Calculated properties

crystal; system; functional; remark; Si-29 contact hyperfine constant [MHz]; ²⁹Si anisotropic HFCC A_aniso (A∥ = A_iso + 2A_aniso) [MHz]
Si; point defect Taᵢ, charge +2, spin 3/2, about Td symmetry, nucleus: Si with 4 Si at 2.35 to 2.36 Å, 9.73 Å from the atom with the most spin, mean of 12 alike; PBEsol on HSE06 geometries; "sensitive to the k-mesh; the isotropic part lacks core polarization"; -1.26; -0.18